PbTi3N2 (P63/mmc) / the Boltzmann equation for a metal (r2SCAN, scaled by Ziman's formula, with PBEsol's spin-orbit correction) / phonon-limited resistivity at 77 K by Ziman's formula in r2SCAN, with any correction for spin-orbit coupling: 4.78 μΩ cm
Ga8BiAs7 (F-43m) / r2SCAN / lattice thermal conductivity in its best direction at 300 K by the Boltzmann equation in r2SCAN: 18.49 W/(m K)
CaBi2Te4 (R-3m) / rev-vdW-DF2 / net magnetic moment: 0.00 μB per atom
AgInGeS4 (I-4) / r2SCAN+rVV10 / shear modulus: 17 GPa / Young's modulus: 45 GPa
HfGeO4 (I41/a) / PBE0 / electronic permittivity: 4.10 / lowest optical vibration at Γ: 145 cm⁻¹ / highest vibration at Γ, with the longitudinal shift: 842 cm⁻¹
InSn2Te3 (P-3m1) / r2SCAN+rVV10 / bulk modulus: 47 GPa
kagome-staircase Ni3V2O8 / r2SCAN / bulk modulus: 146 GPa [measured: bulk modulus 139 GPa (orthorhombic kagome staircase, 298 K, third-order Birch-Murnaghan fit, synchrotron X-ray diffraction)]
Sc4RhIn (F-43m), (100) surface / r2SCAN / surface energy: 1.43 J/m²
(10-10) CaIn2P2 surface (P63/mmc) / r2SCAN+rVV10 / surface energy: 0.89 J/m²
NaAsTe2 (R-3m) / r2SCAN+rVV10 / shear modulus: 23 GPa / Young's modulus: 58 GPa
Zn3CoFe8O16 (P-4m2) / r2SCAN+U (remark: without scattering by spins) / lattice thermal conductivity along a at 300 K by the Boltzmann equation in r2SCAN+U: 19.77 W/(m K) / lattice thermal conductivity along b at 300 K by the Boltzmann equation in r2SCAN+U: 19.77 W/(m K) / lattice thermal conductivity along c at 300 K by the Boltzmann equation in r2SCAN+U: 19.70 W/(m K) / lattice thermal conductivity in its best direction at 300 K by the Boltzmann equation in r2SCAN+U: 19.77 W/(m K) / mean lattice thermal conductivity with one isotope of each element at 300 K by the Boltzmann equation in r2SCAN+U: 19.95 W/(m K)
(100) Ta8W surface (I4/mmm) / r2SCAN+rVV10 / work function: 3.93 eV
NaAsF6 (R-3) / r2SCAN+rVV10 / shear modulus: 13 GPa / Young's modulus: 31 GPa
Cs2HgGeTe4 (I-42m) / r2SCAN+rVV10 / net magnetic moment: 0.00 μB per atom
defect chalcopyrite HgIn2Se4 / r2SCAN+rVV10 (remark: without LO-TO splitting) / highest zone-center phonon frequency: 220 cm⁻¹
MgHg2Se3 (Imm2) / r2SCAN+rVV10 / density: 6.56 g/cm³ / energy above competing phases: 34 meV/atom / cohesive energy: 2.51 eV/atom
ZrGeSb (P4/nmm) / r2SCAN / formation energy: -0.65 eV per atom
V8Ga (I4/mmm) / r2SCAN / largest atomic moment: 0.80 μB / magnetisation: 0.00 T / size of the spin polarisation at Fermi level: 0.00 % / lead of parallel spins over the best other order: -11 meV per magnetic atom
Rh3Si5 (P21/c) / r2SCAN / shear modulus: 99 GPa / Young's modulus: 249 GPa
Au3InBi2 (Cmcm) / r2SCAN+rVV10 / net magnetic moment: 0.00 μB per atom
TaGe (P213) / the Boltzmann equation for a metal (on r2SCAN's electron-phonon coupling, with PBEsol's spin-orbit correction) / mean free path of electrons at 300 K in r2SCAN, with any correction for spin-orbit coupling: 8.0 nm / phonon-limited resistivity at 300 K in r2SCAN, with any correction for spin-orbit coupling: 22.99 μΩ cm / resistivity at 300 K of a square wire 8 nm wide in r2SCAN, with any correction for spin-orbit coupling: 46.6 μΩ cm / Drude lifetime of the electrons at 300 K: 12.5 fs / ratio of the highest to the lowest resistivity by direction in r2SCAN, with any correction for spin-orbit coupling: 1.00 / phonon-limited resistivity at 300 K along the best direction in r2SCAN, with any correction for spin-orbit coupling: 22.99 μΩ cm
defect chalcopyrite HgGa2Se4 / PBEsol, with the gap widened to HSE06's / electronic permittivity with the gap widened to HSE06's: 7.3 / static permittivity with the gap widened to HSE06's: 12.1
Rb3Au3Sb2 (R-3m) / r2SCAN / formation energy: -0.55 eV per atom
Ti4Al3 (P6/mmm) / r2SCAN / net magnetic moment: 0.00 μB per atom